First-principles data

reaction Ru(Me-amd)2(CO)2(g) + 2 Al(CH3)3(g) → Ru(s) + 2 Al(Me-amd)(CH3)2(g) + C2H6(g) + 2 CO(g), Me-amd: N,N'-dimethylacetamidinate / ωB97M-V with measured sublimation enthalpies (remark: this method missed its lab check) / reaction enthalpy at 298 K -3.06 eV